Simulation summary

Crystal, Space group, Case, experiment, Method, Remark, Result
orthorhombic PdSn, -, -, -, r2SCAN, -, mean density of states in a window of roughly ±0.2 eV centred on E_F 0.230 states/eV per atom
BaCrO4, I41/amd, "(110) surface, 11.1 Å film", bulk BaCrO4 (Pnma): band gap = 2.63 eV, HSE06, -, theoretical VBM–CBM gap 3.96 eV
zirconium tantalum tungsten carbide ZrTa2WC4, -, "film, in (11-20) orientation,, about 8 Å thick, with Nb for the outermost Ta", -, HSE06, -, mean density of states in a window of roughly ±0.2 eV centred on E_F 0.320 states/eV per atom
Hf3TiS3Se5, -, atomically thin sheet, -, r2SCAN, -, IP 5.96 eV
trirutile Cr2TeO6, -, "(001) surface plane, 4.6 Å film", -, HSE03, -, theoretical VBM–CBM gap 2.33 eV
titanium rhodium phosphide TiRhP, #189, "(10-10) surface plane, 10.8 Å film", -, HSE06, doubtful: it includes the strain energy of another functional's geometry, surface energy γ 2.49 J m⁻²
Ti5TaRu6, Immm, "(001) surface, 6.5 Å film", -, HSE06, doubtful, mean density of states in a window of roughly ±0.2 eV centred on E_F 0.502 states/eV per atom
Ti6FeIn2, P-62m, "W substituting for Ti (13-fold site), 1 in 18", -, r2SCAN+SOC, -, mean density of states in a window of roughly ±0.4 eV centred on E_F 1.033 states/eV per atom
MoRu6Co3 intermetallic, #156, -, -, PET-OMat-S (machine-learned potential), -, Voigt–Reuss–Hill shear modulus 131.7 GPa; Young's modulus (Voigt–Reuss–Hill average) 334.0 GPa; elastic stiffness coefficient c11 426.6 GPa; elastic stiffness coefficient c12 152.9 GPa; elastic stiffness coefficient c13 140.3 GPa; elastic stiffness coefficient c33 437.6 GPa
TaTi3Si2Ge2, #25, "Zr substituting for Ta, 1 in 4", -, rev-vdW-DF2, doubtful: it includes the strain energy of another functional's geometry, substitution energy E_sub -0.81 eV
AgCuGa2Te3Se, #1, -, -, SevenNet-0 (machine-learned potential), -, polycrystalline shear wave velocity 1.516 km/s; θ_D^el 166.6 K
Bi3Te4, R-3m, "sheet, 2 layers", -, HSEsol, -, WF 4.42 eV